1. near-interface O interstitial at Al2O3 on Al0.25Ga0.75N(0001), interface 1: Ga-polar Al0.25Ga0.75N (0001) vs. amorphous Al2O3, site 3.8 Å inside the Al2O3, bonded to 2 Al + 1 O when charged 0, to 3 Al when charged -2: TASK (remark: one site in one model; shallow levels aren't counted) energetically favoured charge state with EF at the top of the Al0.25Ga0.75N valence band 0.00 e, thermodynamically stable charge state at EF = E_CBM in Al0.25Ga0.75N -2 e
2. Al vacancy near the Si3N4/Al0.25Ga0.75N interface, polar faces of Al0.25Ga0.75N, 3.2 Å deep in Al0.25Ga0.75N, measured from interface 1 (metal-polar (0001) face of Al0.25Ga0.75N against Si3N4), 4 N neighbours: HISS (remark: one site in one model; shallow levels aren't counted; a nearby site is lower; a lower state of another sort isn't counted; the defect moves or rebonds away from this site; a broken-symmetry spin state) energetically favoured charge state with EF at the top of the Al0.25Ga0.75N valence band 1 e, thermodynamically stable charge state at EF = E_CBM in Al0.25Ga0.75N -3 e